First-principles data

[DFT-r2SCAN] HfTi2PdNi3P4 [Pm]: shortest distance from Pd to its first shell of neighbours = 2.365 Å, longest distance from Pd to its first shell of neighbours = 3.028 Å
[PBEsol+SOC] Mo2Ag2NiAl3 [P4mm]: magnetic moment = 0.14 μB per atom